Simulation summary

crystal & symmetry & functional & remark & result \\
\hline
BaCu2SiP3 & P42/mmc & DFT-r2SCAN & - & mean atomic volume 19.4 Å³ per atom \\
CaLi2B2O5 & P2_1/m & DFT-r2SCAN & - & enthalpy of formation -2.68 eV atom⁻¹ \\
SrMg2Al2N4 & Cm & DFT-HSE06 & - & total magnetic moment per atom 0.00 μ_B/atom \\
TmNi2In3 & Imm2 & DFT-r2SCAN & 4f levels left out & computed band-gap energy 0.00 eV \\